Q: What does r²SCAN give for Ti5AgSn3 (No. 193)?
A: The electrons per atom (filled shells, Ti 3d) is 3.0, the band centre from the Fermi level (filled shells, Ti 3d) is -1.40 eV, the electrons per atom (filled shells, Ag 4d) is 9.7, the band centre from the Fermi level (filled shells, Ag 4d) is -5.41 eV, the electrons per atom (filled shells, Sn 5s) is 1.4 and the band centre from the Fermi level (filled shells, Sn 5s) is -7.98 eV.